{"compound": "PtAg3", "space_group": "Pm-3m, #221", "method": "GGA-PBE", "calculated bandgap [eV]": 0.0}
{"compound": "SrPbTi2O6", "space_group": "Pmm2", "system": "+3% shear strain between [001] and [100]", "method": "DFT-LDA", "calculated bandgap [eV]": 2.1, "measured": "Pb0.5Sr0.5TiO3 (alloy): optical gap = 3.55 eV (film)"}
{"compound": "Cs2NaAlH6", "space_group": "Fm-3m, #225", "method": "HSE03", "calculated bandgap [eV]": 3.1}
{"compound": "Sn3SiO8", "space_group": "R-3", "system": "+1% biaxial strain in the (0001) plane", "method": "HSE06@PBE", "calculated bandgap [eV]": 2.8}